First-principles data

## tetragonal Pu₂Ti₂O₅Te₂ in #139
hybrid DFT (HSE06) results
calculated band gap: 0.00 eV

## monoclinic Na₃U₂TiN₆ in #12
hybrid DFT (HSE06) results
calculated band gap: 1.87 eV

## rhombohedral Mn₄TiS₈ in #166
DFT (r2SCAN) results
calculated band gap: 0.00 eV

## triclinic C₁₉H₁₆N₂ in #2
hybrid DFT (HSE06) results
calculated band gap: 3.08 eV

## Na2Al2SnO6 in P-31m
hybrid DFT (HSE06) results
calculated band gap: 5.67 eV

## monoclinic Cu₂SbCl₆ in #5
r2SCAN+U+rVV10 results
calculated band gap: 0.24 eV

## monoclinic Rb₂Pu₃IrO₁₂ in #5
DFT (r2SCAN) results
calculated band gap: 0.00 eV

## monoclinic Cr₃Te₂S₂ in #12
hybrid DFT (HSE06) results
calculated band gap: 0.00 eV

## rhombohedral Sc₂ZrN₂ in #166
hybrid DFT (HSE06) results
calculated band gap: 0.00 eV

## orthorhombic Ni₂AlSi₃ in #20
DFT (r2SCAN) results
calculated band gap: 0.00 eV

## Na5TcO6 in C2/m
hybrid DFT (HSE06) results
calculated band gap: 2.75 eV

## Cs2AmCl4 in I4/mmm
hybrid DFT (HSE06) results
calculated band gap: 2.05 eV